Calculated properties

1L AlTe (GaSe type) on polar 1L In2S3 (α-In2Se3 type), 1×1 on 1×1 cells, the polar layer strained to fit, as the polar layer's dipole switches from away from GaSe-type AlTe to toward it by HSE06-D3(BJ) on r²SCAN+rVV10 geometries (remark: not checked against measurements) -> change in energy 2.32 meV/Å², change in the electrostatic potential step (vacuum above minus below) 2.748 V